Computed values

[r²SCAN] Ba2PtAu2 (space group Cmcm), (010) surface: work function = 1.75 eV